DFT results

GGA-PBEsol run on Y2W (I4/mmm), at 2 GPa (remark: without LO-TO splitting) finished: highest-frequency Γ mode without LO–TO splitting = 177 1/cm
PET-OMat-S (machine-learned potential) run on In4Pt (Im-3m, #229) (remark: without LO-TO splitting) finished: highest-frequency Γ mode without LO–TO splitting = 173 1/cm